{"formula": "amorphous SiO2 on the (001) surface of β-Ga2O3", "case": "Ga atom (bonded to 5 O at 1.82 to 1.99 Å; 2.0 Å into the β-Ga2O3 from the interface) in a stack", "xc": "r2SCAN ΔSCF on HSE06 geometries", "remark": "atoms' shifts narrowly missed their lab check; one small model of the interface", "Ga 2p BE shift vs. the mean BE inside β-Ga2O3 [eV]": 0.73}
{"formula": "amorphous InGaZnO4", "case": "Zn atom (neighbours O at 1.89 and 1.99 Å; H at 1.57 Å; nearest metal Zn at 2.94 Å; 1.57 Å from the defect) at an O vacancy holding one H (charge +1; as H on metal; the missing O was bonded to 1 Ga and 2 Zn; nearest metals Zn at 1.8 Å, Zn at 2.6 Å, Ga at 3.5 Å, Zn at 3.6 Å and Zn at 3.6 Å)", "xc": "LAK ΔSCF on r2SCAN geometries", "remark": "not checked against measurements; a learned potential made the glass; includes a lasting rearrangement of the glass; without the cell's charged background, about 0.2 eV higher per unit of positive charge", "Zn 2p XPS binding energy shift vs. the mean over Zn atoms in the defect-free film [eV]": 1.07}
{"formula": "polar Pca2₁ Hf0.5Zr0.5O2 containing Ca on 3.12% of cation sites together with compensating O-site vacancies on 1.56% of O sites", "case": "(001) layer biaxially strained by 0%, one Zr16Hf15CaO63 quasirandom cell, no configurational averaging", "xc": "r2SCAN+rVV10", "volume per cation [Å^3]": 33.68, "average polar anion displacement relative to the fluorite structure [Å]": 0.275, "in-plane film stress, averaged over the two in-plane directions (tensile > 0) [GPa]": 0.0}
{"formula": "pair of neutral S and Rh atoms in vacuum", "case": "lowest state found, referenced to the free atoms", "xc": "scalar-relativistic MP2", "remark": "not checked against measurements", "interaction energy at a separation of 1.3 Å [eV]": 19.22, "interaction energy at a separation of 1.4 Å [eV]": 9.718, "interaction energy at a separation of 1.5 Å [eV]": 3.653, "interaction energy at a separation of 1.6 Å [eV]": -0.017, "interaction energy at a separation of 1.8 Å [eV]": -3.564, "interaction energy at a separation of 2 Å [eV]": -4.176}
{"formula": "gaseous Mo(PhEt)(CO)⁺", "case": "doublet, cation of: carbonyl(ethylbenzene)molybdenum", "xc": "ωB97X-D3(BJ)", "Hirshfeld partial charge on molybdenum [e]": 0.54, "Hirshfeld charge on the ethylbenzene ligand [e]": 0.46, "total Hirshfeld charge of the carbon monoxide ligand [e]": 0.00, "Hirshfeld spin population on the Mo atom": 0.83, "Hirshfeld spin population on the ethylbenzene ligand": 0.16, "Hirshfeld spin population of the CO ligand": 0.01}
{"formula": "HF/θ-TaN(0001) with a full monolayer of NH on the next-layer N positions", "case": "molecularly adsorbed at 1.12 per nm²", "xc": "vdW-DF2", "remark": "not checked against measurements; an idealized termination", "E_slab+ads − E_slab − E_ads,free [eV]": -0.32}
{"formula": "monoclinic (P21/c) HfO2 with N on 6.25% of the anion sites and compensating vacancies on 3.12% of the O sites", "case": "stress-free, Hf32O58N4 cell", "xc": "HSE06", "remark": "not checked against measurements", "orientationally averaged ε_∞": 4.38}
{"formula": "wurtzite AlN with Sc on 16.7% of the cation sites", "case": "(0001) film at -2% biaxial strain, one quasi-random Al40Sc8N48 cell, lowest unconstrained path found for polarization reversal in 48 formula units", "xc": "PBEsol", "remark": "not checked against measurements", "ferroelectric switching barrier [meV per formula unit]": 85.4}
{"formula": "CH3CH2CH2CH3* → CH3CH2CH2CH2* + H* on Ru(0001)", "xc": "rev-vdW-DF2", "breaking C-H bond distance at the TS [Å]": 1.59, "ν‡ (magnitude of the imaginary frequency, fixed slab) [cm⁻¹]": 946, "net Bader charge of the adsorbate at the transition state [e]": -0.13, "ΔE_ZPE‡ for the forward reaction [eV]": -0.16}
{"formula": "hydroxylated m-HfO2(-111) surface (OH coverage: 2.3 nm⁻² terminal, 2.3 nm⁻² bridging)", "case": "band of the bend of NH bonded to C and Hf (mixed with the skeletal bend at OH bonded to two Hf; the lower in wavenumber of 2 such; one mode per cell) at the reacting site after the step OH* + aniline → NHPh* + H2O, in-plane cell area of 1.3 nm²", "xc": "r2SCAN+rVV10", "remark": "the product may have lower forms; less sure, as it couples to atoms that were held", "relative weight of the specified vibration in the band [%]": 52}
{"formula": "wurtzite ZnO", "sg": "P63mc", "case": "N on O's site next to a vacancy of Zn, charge +1, spin 1, about C1 symmetry, nucleus: N with 1 O at 1.24 Å and 3 Zn at 2.14 to 2.19 Å, part of the defect and with the most spin", "xc": "HSE06", "¹⁴N principal hyperfine coupling constant (smallest in magnitude) [MHz]": -12.7, "intermediate-magnitude principal value of the ¹⁴N hyperfine tensor [MHz]": 23.1, "principal ¹⁴N hyperfine coupling constant of largest magnitude [MHz]": 24.1, "core contribution to A_iso(¹⁴N) [MHz]": -23.3}
{"formula": "gaseous GeCl3(SMe)", "case": "name: trichloro(methanethiolato)germane", "xc": "binary-encounter-Bethe (BEB) theory on Hartree-Fock orbitals with an ωB97M-V threshold", "remark": "not checked against measurements", "10 eV total electron ionisation (EI) cross-section [Å²]": 0.0295, "12 eV total electron ionisation (EI) cross-section [Å²]": 0.388, "15 eV total electron ionisation (EI) cross-section [Å²]": 2.06, "20 eV total electron ionisation (EI) cross-section [Å²]": 6.33, "30 eV total electron ionisation (EI) cross-section [Å²]": 12.2, "50 eV total electron ionisation (EI) cross-section [Å²]": 16.9}
{"formula": "F2(ads) on bare monoclinic-phase ZrO2(-111)", "case": "coverage 0.75 per nm², reacted: split into 2 × F (on Zr), 1 F-F bond opened", "xc": "rev-vdW-DF2//r2SCAN+rVV10", "remark": "not checked against measurements", "ΔE_ads, reactive, from the gas phase (exothermic < 0) [eV]": -4.08}
{"formula": "silicon vacancy (V_Si) in the vicinity of the Si(001)-Si4O5N2 interface", "case": "5.0 Å on the Si side of interface 2, site bonded to 4 Si atoms", "xc": "HSE06", "remark": "one site in one model; one charge is only metastable; a nearby site is lower; a lower state of another sort isn't counted; this method missed its lab check; includes rebonding", "mass-weighted displacement ΔQ between charge states +2 and 0 [amu^½ Å]": 11.0}
{"formula": "a-SiO2", "case": "one CO2 molecule, at rest in the lowest-energy site of one cell, centered 2.8 Å from the nearest atom of the pristine glass, shortest contact C–O 2.84 Å", "xc": "r2SCAN+rVV10", "remark": "a learned potential made the glass", "highest harmonic normal-mode frequency of the gas species with the glass network fixed [cm⁻¹]": 2410, "guest harm. vib. freq. (2nd highest, glass fixed) [cm⁻¹]": 1350, "3rd largest harmonic wavenumber of the guest species with the host immobilized [cm⁻¹]": 640, "4th highest harmonic frequency of the guest (host atoms fixed) [cm⁻¹]": 630, "5th highest harmonic frequency of the guest (host atoms fixed) [cm⁻¹]": 150, "6th highest harmonic frequency of the guest (host atoms fixed) [cm⁻¹]": 90}
{"formula": "an isolated pair of neutral Pd and Pt atoms", "case": "lowest electronic state found, classical scattering by the repulsive part of the potential, by centre-of-mass energy", "xc": "scalar-relativistic MP2", "remark": "not checked against measurements", "cross section for momentum transfer at an energy of 100 eV [Å²]": 5.24}
{"formula": "rock-salt HfN", "sg": "Fm-3m", "xc": "HSE06", "remark": "not checked against measurements", "total Fermi surface area, summed over both spins [Å⁻²]": 46.2, "⟨v_F⟩ [×10⁵ m/s]": 13.1, "density of states at the Fermi level [states/(eV atom)]": 0.266}
{"formula": "amorphous Ta2O5 with 4.7 OH/nm²", "case": "H2 adsorbed on a full inhibitor layer of aniline (bound by aniline + OH* → C6H6N* + H2O; 3.9 per nm²), supercell area 1.27 nm², p_gas = 10 Pa", "xc": "transition-state theory on optB88-vdW//r2SCAN+rVV10", "remark": "r2SCAN+rVV10 missed its lab check on layers' densities and losses; one patch of a glass that a learned potential made; the slab has a lower form", "lg θ_eq for molecular adsorption at 250 °C, with no reactions considered": -8.9}
{"formula": "titanium disilicide", "sg": "Fddd", "case": "lithium on the silicon site", "xc": "RPBE on r2SCAN geometries", "remark": "not checked against measurements", "E_sol(Li), μ_Li = E_bulk(Li), μ_Si = E_bulk(Si) [eV]": 1.41}
{"formula": "germanium", "case": "complex formed by a substitutional nitrogen atom and a substitutional tin atom, at the experimental lattice parameters, charge state -1", "xc": "r2SCAN", "remark": "such values missed their lab check; one k-point can split like atoms by about 0.3 eV", "initial-state Ge 2p core-level binding-energy shift relative to the perfect crystal, averaged over 2 atoms 2.4 Å from the defect center [eV]": 0.11, "ΔE_B(Ge 2p) w.r.t. perfect bulk (initial-state approx., 1 atom, 2.7 Å from defect center) [eV]": -0.81, "ΔE_B(Ge 2p) w.r.t. perfect bulk (initial-state approx., 1 atom, 3.2 Å from defect center) [eV]": -0.41, "initial-state Ge 2p core-level binding-energy shift relative to the perfect crystal, averaged over 2 atoms 3.6 Å from the defect center [eV]": -0.18, "initial-state Ge 2p core-level binding-energy shift relative to the perfect crystal, averaged over 2 atoms 3.8 Å from the defect center [eV]": -0.32, "initial-state Ge 2p core-level binding-energy shift relative to the perfect crystal, averaged over 2 atoms 3.9 Å from the defect center [eV]": -0.05}
{"formula": "SiH2N(CH3)2* dissociation into N(CH3)2* + SiH2* on the silicon-terminated (210) surface of HfSi (b < c < a setting)", "xc": "harmonic transition-state theory on RPBE//rev-vdW-DF2", "log10 k_f(200 °C) in s⁻¹": 5.8, "log10 k_f(300 °C) in s⁻¹": 7.2, "log10 k_f(400 °C) in s⁻¹": 8.1, "log10 k_b (s⁻¹ per site, unit coverages) at 300 °C": 7.0}
{"formula": "gaseous Cu(dmap)2⁻", "case": "singlet, rearranged, anion of: bis(1-dimethylamino-2-propoxo)copper", "xc": "ωB97X-D3(BJ)", "minimum internuclear distance r_min(Cu–O) [Å]": 1.850, "minimum internuclear distance r_min(Cu–N) [Å]": 3.054}
{"formula": "regular network Al-O bond near the interface of a-In3GaZn2O8 with an a-Al2O3 overlayer", "case": "0.1 Å into the amorphous In3GaZn2O8 from interface 1, total charge 0, reaction: Al-O + H2 → Al-H + H-O", "xc": "HSE06", "remark": "one path at one site in one model; not checked against measurements", "forward activation energy [eV]": 2.06, "energy of the transition state relative to the final state [eV]": 0.96, "reaction energy [eV]": 1.11}
{"formula": "AlN (10-10) surface, no adsorbates", "case": "etch step *NH2 + *NH → *N + NH3(g) (NH3 forming from NH2 and a neighbouring NH; once the site has reacted with 3 HF), surface area of 0.93 nm² per cell", "xc": "HSE06-D3(BJ)//r2SCAN+rVV10", "remark": "not checked against measurements; other bonds change too; the initial surface may have a lower form", "E_rxn to the separated products, best site found [eV]": 2.83}